First-principles data

The O–H complex (Oᵢ–Hᵢ) in InGaZnO₄ in P2/m (Ga and Zn ordered in rows, charge 0, spin 1/2, about C1 symmetry, nucleus: H with 1 O at 0.97 Å, part of the defect, 2.7 Å from the atom with the most spin) was studied in hybrid DFT (HSE06) (remark: this charge is never the stable one), where its smallest-magnitude principal value of the ¹H hyperfine tensor equals 6.28 MHz, its ¹H A-tensor principal component of second-largest magnitude equals -11.6 MHz and its ¹H A-tensor principal component of greatest magnitude equals -22.8 MHz.